Calculations on Bi$_2$TaNbO$_8$ (P2) with AM05 yield a calculated band gap of 2.34 eV.
With r²SCAN, we obtain for Au$_2$Sn (Cmc2$_1$) a volume of 20.9 Å³/atom.